GGA-PBEsol predicts that CdAs2 (I4122) (at 1.5 GPa) has a volume per atom of 23.9 Å3/atom. GGA-PBEsol gives tetragonal ZrTaC₂ (P4/mmm, no. 123) a Debye temperature from elastic wave velocities of 645.1 K. GGA-PBEsol gives γ-lithium metaborate (biaxially strained by +1.5% in the (001) plane) a transverse wave speed c_T in a polycrystalline solid of 6.284 km/s and a Debye temperature from elastic wave velocities of 1067 K. GGA-PBEsol gives BaSrO2 (P4/mmm) (remark: doubtful: the cell and its end members may not have kept one structure) an E_mix (ref. SrO and BaO, both Fm3̄m) of 43.14 meV/atom.